DFT results

amorphous InGaZnO4 with a low mass density of 4.75 g cm⁻³, O atom (bonded to 3 In; 2.68 Å from the defect) at interstitial H (charge -1; as H on metal; nearest metals Ga at 1.7 Å, In at 2.0 Å, In at 2.4 Å, In at 3.2 Å and Ga at 3.4 Å); LAK on r2SCAN geometries (remark: such values missed their lab check; a learned potential made the glass; usually not the lowest form at this charge); ¹⁷O quadrupole coupling constant (C_Q) 3.36 MHz